With DFT (PBE), we obtain for Ag1 Al1 Te2 in P-3m1, No. 164 (under biaxial strain of +3% in the (0001) plane) (remark: doubtful) a DOS within ~0.2 eV of EF of 0.179 states/eV per atom. Calculations on Au1 Ga2 in P-3m1, No. 164 with DFT (PBE) yield a DOS within ~0.2 eV of EF of 0.347 states/eV per atom, a GH of 22.95 GPa, a Young's modulus (Voigt–Reuss–Hill average) of 61.64 GPa, a C11 of 73.75 GPa, a C12 of 43.69 GPa and a C13 of 70.37 GPa. With DFT (PBE), we obtain for Fe1 Mn2 O6 Sn1 in R3, No. 146 (remark: not the ground state) a DOS within ~0.2 eV of EF of 0.649 states/eV per atom, a spin polarization near EF of -67.97 % and a maximum site-projected spin moment of 4.294 μB. In the lab, CoSi2 (Fm-3m) shows a Young's modulus of 160 GPa, a C11 of 225 GPa (single crystal, 298 K, ultrasonic) and a C12 of 138 GPa (single crystal, 298 K, ultrasonic). Calculations on CaF2-type CoSi2 with DFT (PBEsol) yield a DOS within ~0.2 eV of EF of 0.339 states/eV per atom, a mean magnitude of the group velocity on the Fermi surface of 7.559 10⁵ m/s, a GH of 72.93 GPa, a Young's modulus (Voigt–Reuss–Hill average) of 194.5 GPa, a C11 of 262.2 GPa and a C12 of 160.9 GPa. With optB86b-vdW, we obtain for Ag in Fm-3m (remark: doubtful) a DOS within ~0.2 eV of EF of 0.267 states/eV per atom. Calculations on dhcp Al in P63/mmc, No. 194 (under biaxial strain of +2% in the (0001) plane) with r2SCAN meta-GGA yield a DOS within ~0.2 eV of EF of 0.378 states/eV per atom, a mean magnitude of the group velocity on the Fermi surface of 13.60 10⁵ m/s, an energy relative to the unstrained structure of 6.508 meV/atom and an avg. in-plane stress (+ = tension) of 2.871 GPa. With DFT (PBEsol), we obtain for Mo1 S4 Ta1 in P-6m2, No. 187 a DOS within ~0.2 eV of EF of 0.391 states/eV per atom. Calculations on La1 Si4 Zr3 in Pm, No. 6 (under biaxial strain of -1.5% in the (001) plane) with DFT (PBE) yield a DOS within ~0.2 eV of EF of 0.452 states/eV per atom, an energy relative to the unstrained structure of 5.267 meV/atom and an avg. in-plane stress (+ = tension) of -2.889 GPa. With r2SCAN meta-GGA, we obtain for CaPd2P2 in I4/mmm (+3% biaxial strain in the (001) plane) a DOS within ~0.2 eV of EF of 0.342 states/eV per atom, an energy relative to the unstrained structure of 14.02 meV/atom and an avg. in-plane stress (+ = tension) of 4.342 GPa. With rVV10, we obtain for Hf1 Se2 Te2 Zr1 in P2/m, No. 10 (-1.2% axial strain in the [001] direction) a DOS within ~0.2 eV of EF of 0.171 states/eV per atom, an energy relative to the unstrained structure of 1.030 meV/atom and a uniaxial stress (+ tensile, − compressive) of -0.939 GPa. With rev-vdW-DF2, we obtain for C3 Ge1 Sn4 in P3m1, No. 156 a DOS within ~0.2 eV of EF of 0.220 states/eV per atom. With PW91, we obtain for ordered Fe3Ge0.5Si0.5 in P4/mmm, No. 123 (+2% biaxial strain in (001), no Poisson relaxation) a DOS within ~0.2 eV of EF of 0.776 states/eV per atom, a spin polarization near EF of -50.29 % and a maximum site-projected spin moment of 2.287 μB. Calculations on Bi1 Ca1 Hg1 in F-43m, No. 216 (lattice parameters set to CaAuBi values) with DFT (PBEsol) yield a DOS within ~0.2 eV of EF of 0.587 states/eV per atom and a mean magnitude of the group velocity on the Fermi surface of 5.792 10⁵ m/s. Calculations on C3 V1 W1 Zr1 in P3m1, No. 156 with DFT (PBEsol) yield a DOS within ~0.2 eV of EF of 0.469 states/eV per atom. Calculations on Cu2 Hg1 in P-3m1, No. 164 with LAK yield a DOS within ~0.2 eV of EF of 0.282 states/eV per atom. With AM05, we obtain for ThAl in Cmcm (+3.6% uniaxial strain along [100], other dimensions held) a DOS within ~0.2 eV of EF of 1.016 states/eV per atom, a mean magnitude of the group velocity on the Fermi surface of 3.470 10⁵ m/s, an energy relative to the unstrained structure of 9.429 meV/atom and a uniaxial stress (+ tensile, − compressive) of 3.427 GPa. With DFT (PBE), we obtain for Si4 Ti3 V1 in Pmmm, No. 47 (under biaxial strain of +3% in the (010) plane) (remark: doubtful: the average over energy may be far from the value at the Fermi level itself, and can even change the other way) a DOS within ~0.2 eV of EF of 0.717 states/eV per atom. With r²SCAN+rVV10, we obtain for Ge1 Ni3 Pd1 Si3 in Pm, No. 6 (-1% axial strain in the [010] direction) a DOS within ~0.2 eV of EF of 0.317 states/eV per atom. Calculations on Ba1 Na2 O4 Sn1 in P-6m2, No. 187 (lattice parameters set to Na2PbSnO4 values) with PBE+D3(BJ) yield a DOS within ~0.2 eV of EF of 0.114 states/eV per atom. With DFT (PBEsol), we obtain for FeCoPtNi in Pmmm (+2% biaxial strain in the (001) plane, other dimensions held) a DOS within ~0.2 eV of EF of 0.804 states/eV per atom, a mean magnitude of the group velocity on the Fermi surface of 3.404 10⁵ m/s, a spin polarization near EF of -56.80 % and a maximum site-projected spin moment of 2.961 μB. Calculations on Cu2 Ni1 Pb1 S4 in I-4, No. 82 with revTPSS yield a DOS within ~0.2 eV of EF of 0.635 states/eV per atom. With DFT (PBE), we obtain for Ir5 La1 in P6/mmm, No. 191 a DOS within ~0.2 eV of EF of 1.238 states/eV per atom. Calculations on HfTiNb2Si4 in Pm (+1.5% biaxial strain in the (100) plane) with DFT-LDA yield a DOS within ~0.2 eV of EF of 0.525 states/eV per atom. Calculations on Ba2 Mn1 Ni1 O6 in P4/mmm, No. 123 (+1% axial strain in the [110] direction) with SCAN yield a DOS within ~0.2 eV of EF of 0.695 states/eV per atom, a spin polarization near EF of -65.86 % and a maximum site-projected spin moment of 2.614 μB. Calculations on ordered Mo0.25W0.75 in Fm-3m, No. 225 with DFT (PBEsol) yield a DOS within ~0.2 eV of EF of 0.515 states/eV per atom and a mean magnitude of the group velocity on the Fermi surface of 5.271 10⁵ m/s. Calculations on Al1 Co1 in P-6m2, No. 187 with DFT (PBEsol) yield a DOS within ~0.2 eV of EF of 0.659 states/eV per atom, a mean magnitude of the group velocity on the Fermi surface of 4.440 10⁵ m/s, a spin polarization near EF of -12.56 % and a maximum site-projected spin moment of 0.640 μB. Calculations on Ge2SiC in P-4m2 (-1% biaxial strain in the (100) plane) with r2SCAN meta-GGA yield a DOS within ~0.2 eV of EF of 0.043 states/eV per atom, an energy relative to the unstrained structure of 2.898 meV/atom and an avg. in-plane stress (+ = tension) of -2.749 GPa. Calculations on NbMo2S3Se3 in P3m1 with GFN1-xTB (tight binding) (remark: doubtful: it relaxed to a cell whose proportions differ from the given one's by over 8%) yield a DOS within ~0.2 eV of EF of 0.562 states/eV per atom. Calculations on Au1 Bi1 S2 in P3m1, No. 156 with PBE+D3(BJ) yield a DOS within ~0.2 eV of EF of 0.258 states/eV per atom and a mean magnitude of the group velocity on the Fermi surface of 4.909 10⁵ m/s. Calculations on HfTaC2 in R-3m with rSCAN yield a DOS within ~0.2 eV of EF of 0.262 states/eV per atom and a mean magnitude of the group velocity on the Fermi surface of 7.921 10⁵ m/s. Calculations on B4 Co1 Fe3 in Pm, No. 6 with DFT (PBE) yield a DOS within ~0.2 eV of EF of 0.695 states/eV per atom, a spin polarization near EF of -71.73 % and a maximum site-projected spin moment of 1.293 μB. Calculations on ordered Mg0.5Hg0.5Se in R-3m, No. 166 with DFT (PBEsol) (remark: doubtful) yield a DOS within ~0.2 eV of EF of 0.208 states/eV per atom.